formula  theory  remark  valence offset (film less substrate) [eV]  conduction offset (film less substrate) [eV]
AlN(10-10) [P63mc]/ScTaO4(110) [P2/c] heterojunction, fit 2  r2SCAN+rVV10 with HSE06 band edges  -  1.06  0.916
Pna21 BiInO3(110) on F-43m ZnTe(100), fit 2  r2SCAN+rVV10 with HSE06 band edges  -  -2.21  -0.404
Cu2ZnSiS4(110) [Pmn21]/CdZnTe2(001) [P-4m2] [zincblende (100)] heterojunction  r2SCAN+rVV10 with HSE06 band edges  -  -0.450  0.721
AgScO2(0001) [R-3m]/BeO(10-10) [P63mc] heterojunction, fit 2  r2SCAN+rVV10 with HSE06 band edges  -  4.06  -2.01
CaCN2(01-12) [R-3m]/BiVO4(010) [C2/c] heterojunction  r2SCAN+rVV10 with HSE06 band edges  -  1.57  3.28
Pbcn BiVO4(010) on P2/c ScNbO4(010)  r2SCAN+rVV10 with HSE06 band edges  -  0.0134  -1.57
InAs(110) [F-43m]/MgPSe3(0001) [R-3] heterojunction  r2SCAN+rVV10 with HSE06 band edges  -  1.51  -1.20
K3Sb(10-10) [P63/mmc]/MoTe2(0001) [P63/mmc] heterojunction, fit 2  r2SCAN+rVV10 with HSE06 band edges  -  0.669  0.329
La2O2Te(102) [I4/mmm]/BaTiO3(100) [P4mm] heterojunction  r2SCAN+rVV10 with HSE06 band edges  -  2.52  1.85
AlN(11-20) [P63mc]/BaNiO3(10-10) [P63/mmc] heterojunction  r2SCAN+rVV10 with HSE06 band edges  -  1.09  3.54
InSe(0001) [R3m]/InGaO3(0001) [P63/mmc] heterojunction  r2SCAN+rVV10 with HSE06 band edges  -  2.09  -0.0804
PbO(100) [Pbcm]/SrMg2Sb2(0001) [P-3m1] heterojunction  r2SCAN+rVV10 with HSE06 band edges  -  -1.67  -0.0654
P63mc ZnO(10-10) on Pmn21 Ag3PS4(110)  r2SCAN+rVV10 with HSE06 band edges  -  -1.12  -0.893
KDyS2(0001) [R-3m]/Al2O3(0001) [R-3c] heterojunction  r2SCAN+rVV10 with HSE06 band edges  4f levels left out  2.63  -2.40
ZnTe(110) [F-43m]/AlP(110) [F-43m] heterojunction  r2SCAN+rVV10 with HSE06 band edges  -  0.883  0.651
Cu2ZnSnSe4(100) [I-4]/Na2O(110) [Fm-3m] heterojunction  r2SCAN+rVV10 with HSE06 band edges  -  1.19  -1.64